Simulation summary

Calculations on an aluminum vacancy paired with oxygen-site nitrogen in theta-Al2O3 (charge +3, spin 1/2, on the Al site with 4 O at a mean 1.77 Å and the O site with 3 Al at a mean 1.83 Å, about Cs symmetry, nucleus: Al with 4 O at 1.74 to 1.89 Å, 2.86 Å from the atom with the most spin, mean of 2 alike) with hybrid DFT (HSE06) yield an aluminum-27 nuclear quadrupole coupling eQV_zz/h of 16.3 MHz, a η_EFG of 0.77, an atomic spin population (Voronoi partitioning) of 0.001 electrons and an integrated d spin density inside the atomic PAW sphere of 0.001 electrons. With DD-PBE0 on HSE06 geometries, we obtain for aluminum-site magnesium paired with aluminum-site magnesium in wurtzite AlN (P6_3mc) (charge 0, spin 1, about Cs symmetry, nucleus: Al with 4 N at 1.87 to 1.91 Å, 4.43 Å from the atom with the most spin, mean of 2 alike) an aluminum-27 nuclear quadrupole coupling eQV_zz/h of 5.49 MHz and an atomic spin population (Voronoi partitioning) of -0.004 electrons.